{"formula": "bare m-HfO2(-111) surface", "case": "surface O atom (bonded to 2 Hf, and to Ta of the adsorbate; 0.2 Å above the adsorbate-free surface's top heavy atom) beside the adsorbed product of the step Ta(NMe2)5 → Ta(NMe2)4* + NMe2*, coverage 0.76 per nm²", "xc": "r²SCAN on r²SCAN+rVV10 geometries", "remark": "the product may have lower forms", "Bader charge of O (ground state) [e]": -1.26, "Bader charge of O (with the core hole, counting its charge) [e]": -0.79}